RPBE//rev-vdW-DF2 run on the reaction Rh(CH2CHCHCH2)(Cp)* → Rh(Cp)* + CH2CHCHCH2* on Rh(111) (remark: DFT didn't follow the whole path) finished: reaction barrier measured from the adsorbed reactant = 0.57 eV, apparent activation energy relative to the gas-phase reactant = 0.00 eV
optB88-vdW//rev-vdW-DF2 run on CH₃C(ads) → CH₃(ads) + C(ads) on Mo(110) (remark: the same calculation in rev-vdW-DF2 missed its lab check) finished: reaction barrier measured from the adsorbed reactant = 1.51 eV
optB88-vdW//rev-vdW-DF2 run on the reaction SiICH2CHCH2* → SiCH2CHCH2* + I* on Ni-terminated δ-Ni2Si(100) (axes b < a < c) (remark: the same calculation in rev-vdW-DF2 missed its lab check) finished: reaction barrier measured from the adsorbed reactant = 0.06 eV
rev-vdW-DF2 run on SiF₃N(CH₃)₂(a) → N(CH₃)₂(a) + SiF₃(a) at the Si-terminated NiSi₂(111) surface (remark: this method missed its lab check) finished: reaction barrier measured from the adsorbed reactant = 0.67 eV, apparent activation energy relative to the gas-phase reactant = 0.18 eV
r2SCAN+rVV10//rev-vdW-DF2 run on splitting of CH₃NH* into CH₃* + NH* on the mixed aluminum/cobalt-terminated CoAl(110) surface (remark: the same calculation in rev-vdW-DF2 missed its lab check; the slab's lower magnetic state isn't used) finished: reaction barrier measured from the adsorbed reactant = 1.34 eV
optB88-vdW//rev-vdW-DF2 run on the reaction CH3NCH2* → CH3NCH* + H* on Si-terminated C54-TiSi2(111) (remark: the same calculation in rev-vdW-DF2 missed its lab check) finished: reaction barrier measured from the adsorbed reactant = 0.92 eV, apparent activation energy relative to the gas-phase reactant = -0.80 eV
optB88-vdW//rev-vdW-DF2 run on the reaction Ru(C6H6)(chd)* → Ru(cyclo[CH2CHCHCHCHCH])(C6H6)* + H* on Ru(0001), chd: 1,3-cyclohexadiene (remark: the same calculation in rev-vdW-DF2 missed its lab check) finished: reaction barrier measured from the adsorbed reactant = 1.15 eV, apparent activation energy relative to the gas-phase reactant = -0.51 eV
RPBE//rev-vdW-DF2 run on splitting of CH₃NH₂* into CH₃* + NH₂* on the mixed aluminum/scandium-terminated Al₃Sc(111) surface finished: reaction barrier measured from the adsorbed reactant = 2.01 eV, apparent activation energy relative to the gas-phase reactant = 1.36 eV
optB88-vdW//rev-vdW-DF2 run on SiH₂I* → SiHI* + H* on the Si-terminated tetragonal MoSi₂(112) surface (remark: the same calculation in rev-vdW-DF2 missed its lab check) finished: reaction barrier measured from the adsorbed reactant = 0.76 eV
optB88-vdW//rev-vdW-DF2 run on the reaction Ta(CH3)Cl* → TaCl* + CH3* on Al-terminated Al3Ta(110) (remark: the same calculation in rev-vdW-DF2 missed its lab check; the saddle has no imaginary mode on a rigid slab) finished: reaction barrier measured from the adsorbed reactant = 0.75 eV
optB88-vdW//rev-vdW-DF2 run on N(CH₃)₂ transfer from adsorbed Al(N(CH₃)₂)Cl to the Al/Ir-terminated IrAl(110) surface leaving adsorbed AlCl (remark: the same calculation in rev-vdW-DF2 missed its lab check) finished: reaction barrier measured from the adsorbed reactant = 0.91 eV
rev-vdW-DF2 run on cyclo[CH₂CH₂CH₂CH₂CH₂CH₂CHCH]_ads → cyclo[CH₂CH₂CH₂CHCH₂CH₂CHCH]_ads + H_ads at the copper (111) surface (remark: this method missed its lab check) finished: reaction barrier measured from the adsorbed reactant = 1.60 eV, apparent activation energy relative to the gas-phase reactant = 0.79 eV
RPBE//rev-vdW-DF2 run on *CH₃C(C)CH₂ → *CH₃C(C)CH + *H over Ni(111) finished: reaction barrier measured from the adsorbed reactant = 0.56 eV
r2SCAN+rVV10//rev-vdW-DF2 run on elementary step CH₃CH₂CH* → CH₃CH₂C* + H* on β-Mo₂N(001) (Mo/N termination) (remark: the same calculation in rev-vdW-DF2 missed its lab check) finished: reaction barrier measured from the adsorbed reactant = 0.02 eV
r2SCAN+rVV10//rev-vdW-DF2 run on reaction Ir(MeCp)(cod)* → Ir(cyclo[C(CH2)CHCHCHCH])(cod)* + H* on Ir(211), cod: 1,5-cyclooctadiene (remark: the same calculation in rev-vdW-DF2 missed its lab check) finished: reaction barrier measured from the adsorbed reactant = 0.44 eV, apparent activation energy relative to the gas-phase reactant = -4.63 eV
RPBE//rev-vdW-DF2 run on the reaction SiH2N(CH3)2* → SiHN(CH3)2* + H* on Co/Si-terminated CoSi(100) finished: reaction barrier measured from the adsorbed reactant = 0.33 eV
rev-vdW-DF2 run on reaction cyclo[C(CH2CH3)(Si)CHCHCHCH]* → (EtCp)* + Si* on Ru/Si-terminated CsCl-type RuSi(110) (remark: this method missed its lab check) finished: reaction barrier measured from the adsorbed reactant = 0.62 eV
RPBE//rev-vdW-DF2 run on the reaction C2H5* → C2H4* + H* on Ni/Si-terminated NiSi(111) finished: reaction barrier measured from the adsorbed reactant = 1.66 eV
r2SCAN+rVV10//rev-vdW-DF2 run on reaction CH3C(CH2)CH2* → tmm* + H* on N-terminated ε-TaN(10-11), tmm: trimethylenemethane (remark: the same calculation in rev-vdW-DF2 missed its lab check) finished: reaction barrier measured from the adsorbed reactant = 0.66 eV
rev-vdW-DF2 run on the reaction BHBr2* → BBr2* + H* on W(110) (remark: this method missed its lab check) finished: reaction barrier measured from the adsorbed reactant = 0.50 eV, apparent activation energy relative to the gas-phase reactant = -2.32 eV
RPBE//rev-vdW-DF2 run on *CH₃C(CH₃)OH → *CH₃C(CH₂)OH + *H over Co(0001) finished: reaction barrier measured from the adsorbed reactant = 0.53 eV
r2SCAN+rVV10//rev-vdW-DF2 run on the reaction CCCC* → 2 C2* on Si-terminated IrSi(011) (axes b < a < c) (remark: the same calculation in rev-vdW-DF2 missed its lab check) finished: reaction barrier measured from the adsorbed reactant = 1.75 eV